First-principles data

Formula  Case  Method  Remark  Dissociation energy at 0 K [eV]
gas-phase dissociation Zn(allyl)Me⁺ → Zn(allyl) + CH3⁺  -  ωB97M-V//ωB97X-D3(BJ)  not checked against measurements  4.97
gas-phase dissociation SnCl4(PH3)⁺ (in loosely held pieces) → SnCl4 + PH3⁺  -  ωB97M-V//ωB97X-D3(BJ)  not checked against measurements; DFT may falsely share the charge between the ion's pieces  0.68
gas-phase dissociation SiH(vinyl)⁺ → SiH⁺ + C2H3  -  ωB97M-V//ωB97X-D3(BJ)  not checked against measurements  3.16
gas-phase dissociation SiCl2(SMe)⁻ → SiCl(SMe)⁻ + Cl  -  ωB97M-V//ωB97X-D3(BJ)  not checked against measurements  4.63
Mo(O)H⁺ → MoH⁺ + O (gas phase)  -  ωB97M-V//ωB97X-D3(BJ)  not checked against measurements  5.42
the gas-phase dissociation CO2⁺ → CO + O⁺  -  ωB97M-V//ωB97X-D3(BJ)  not checked against measurements; unsure, as CCSD(T) disagrees  5.54
reaction TaH$_{4}$⁺(g) → TaH$_{3}$(g) + H⁺(g)  -  ωB97M-V//ωB97X-D3(BJ)  not checked against measurements  8.60
gas-phase dissociation MoCp(NH2)2⁻ → Mo(NH2)2 + Cp⁻  -  ωB97M-V//ωB97X-D3(BJ)  not checked against measurements; a ground state's spin is unsure  2.14
gas-phase dissociation Sn(hmds)⁻ → Sn + hmds⁻  hmds: bis(trimethylsilyl)amido  ωB97M-V//ωB97X-D3(BJ)  not checked against measurements; an atom's spin-orbit lowering may be too small  1.69
gas-phase dissociation SiH3(Me-amd)⁺ (rearranged) → SiH3⁺ + Me-amd  Me-amd: N,N'-dimethylacetamidinato  ωB97M-V//ωB97X-D3(BJ)  not checked against measurements  4.65
the gas-phase dissociation C2HCl3⁻ → CCl2CH⁻ (as loosely held pieces) + Cl  parent molecule: trichloroethylene  ωB97M-V//ωB97X-D3(BJ)  not checked against measurements  1.49
gas-phase dissociation Ti(NMe2)(OH)⁺ → Ti(NMe2) + OH⁺  -  ωB97M-V//ωB97X-D3(BJ)  not checked against measurements; a ground state's spin is unsure  12.08
reaction SnF$_{2}$(NH$_{2}$)⁺(g) → SnF(NH$_{2}$)(g) + F⁺(g)  -  ωB97M-V//ωB97X-D3(BJ)  not checked against measurements; a structure keeps a stray imaginary mode  11.56
anion fragmentation (WCl$_{2}$(NH$_{2}$)⁻ → WCl$_{2}$ + NH$_{2}$⁻, gas phase)  -  ωB97M-V//ωB97X-D3(BJ)  not checked against measurements; a ground state's spin is unsure  4.64
the gas-phase dissociation InMe2(SiMe3)⁻ → InMe2⁻ + SiMe3  -  ωB97M-V//ωB97X-D3(BJ)  not checked against measurements  1.92
the gas-phase dissociation Hacac⁻ → CH3CCHC(O)CH3 + OH⁻  parent molecule: acetylacetone (enol)  ωB97M-V//ωB97X-D3(BJ)  not checked against measurements; more diffuse functions might bind the anion more; the ion is at best metastable; a dipole-bound anion wouldn't show in this basis  3.28
the gas-phase dissociation MgCp⁺ → Mg + Cp⁺  -  ωB97M-V//ωB97X-D3(BJ)  not checked against measurements; unsure, as CCSD(T) disagrees  3.59
anion fragmentation (Os(OH)$_{2}$⁻ → Os(OH) + OH⁻, gas phase)  -  ωB97M-V//ωB97X-D3(BJ)  not checked against measurements; includes a large, rough spin-orbit shift  4.10
the gas-phase dissociation CoF(CO)2⁺ → CoF(CO) + CO⁺  -  ωB97M-V//ωB97X-D3(BJ)  not checked against measurements  6.69
the gas-phase dissociation BiF2⁺ → BiF⁺ + F  -  ωB97M-V//ωB97X-D3(BJ)  not checked against measurements  3.42
gas-phase dissociation AlCpCl2⁺ → AlCpCl + Cl⁺  -  ωB97M-V//ωB97X-D3(BJ)  not checked against measurements  8.99
gas-phase dissociation PO(OMe)⁺ → PO + OCH3⁺ (rearranged)  -  ωB97M-V//ωB97X-D3(BJ)  not checked against measurements  0.98
the gas-phase dissociation TaCl(OH)⁺ → Ta(OH)⁺ + Cl  -  ωB97M-V//ωB97X-D3(BJ)  not checked against measurements; a ground state's spin is unsure  4.77
loss of PH$_{3}$⁺ from gaseous Co(CO)(NO)(PH$_{3}$)⁺ to leave neutral Co(CO)(NO)  -  ωB97M-V//ωB97X-D3(BJ)  not checked against measurements; spin-contaminated  4.21
gas-phase dissociation IrCp⁻ → Ir + Cp⁻  -  ωB97M-V//ωB97X-D3(BJ)  not checked against measurements; includes a large, rough spin-orbit shift  2.20
gas-phase dissociation SnMe3(OPh)⁻ → SnMe3⁻ + OPh  -  ωB97M-V//ωB97X-D3(BJ)  not checked against measurements  1.50
gas-phase dissociation SiF3(O2CH)⁺ → SiF3 + O2CH⁺ (rearranged)  -  ωB97M-V//ωB97X-D3(BJ)  not checked against measurements  1.68
gas-phase dissociation Si(vinyl)2⁻ → Si(vinyl) + C2H3⁻  -  ωB97M-V//ωB97X-D3(BJ)  not checked against measurements  3.86
gas-phase dissociation SbCl2(NHMe)⁺ → SbCl2 + NHMe⁺ (rearranged)  -  ωB97M-V//ωB97X-D3(BJ)  not checked against measurements; the ion is at best metastable  -0.10
gas-phase dissociation Zr(OiPr)2⁻ → Zr(OiPr)⁻ + OiPr  -  ωB97M-V//ωB97X-D3(BJ)  not checked against measurements  5.25
the gas-phase dissociation TiCl3(OSiH3)⁺ → TiCl2(OSiH3)⁺ + Cl  -  ωB97M-V//ωB97X-D3(BJ)  not checked against measurements; the ion is at best metastable  1.42
gas-phase dissociation Si(OH)3(OEt)⁺ → Si(OH)3 + OEt⁺ (rearranged)  -  ωB97M-V//ωB97X-D3(BJ)  not checked against measurements  1.89